Task: estimate the r2SCAN result for LiCuC2N2 [No. 156].
Answer: density 2.87 g/cm³, energy above competing phases 326 meV/atom and cohesive energy 5.04 eV/atom

Task: estimate the r2SCAN+U+rVV10 result for VF3 [No. 167].
Answer: density 3.76 g/cm³ and energy above competing phases -132 meV/atom
In the lab, it shows a density of 3.363 g/cm³ (292 K).

Q: What does r2SCAN+U give for MnCuCsF5 [No. 74]?
A: The density is 4.39 g/cm³ and the energy above competing phases is -13 meV/atom.

Task: estimate the r2SCAN result for RuCa2O4 [No. 64].
Answer: density 4.68 g/cm³, energy above competing phases 29 meV/atom, cohesive energy 5.49 eV/atom and states at Fermi level 0.18 per eV per atom

Q: What does r2SCAN give for LiFe2N2 [Cc]?
A: The density is 4.56 g/cm³, the energy above competing phases is 115 meV/atom and the cohesive energy is 4.29 eV/atom.

Task: estimate the r2SCAN+U result for TiHgAg2F6 [No. 162].
Answer: density 6.76 g/cm³

Q: What does r2SCAN give for AlLiF4 [No. 119]?
A: The density is 2.77 g/cm³, the energy above competing phases is 23 meV/atom and the cohesive energy is 5.08 eV/atom.

Task: estimate the r2SCAN+rVV10 result for Cs3LaI6 [P42/m].
Answer: density 4.49 g/cm³, energy above competing phases -17 meV/atom and cohesive energy 3.34 eV/atom